DFT results

## ZrNi2 intermetallic in Fd-3m
PBE results
bulk modulus: 167 GPa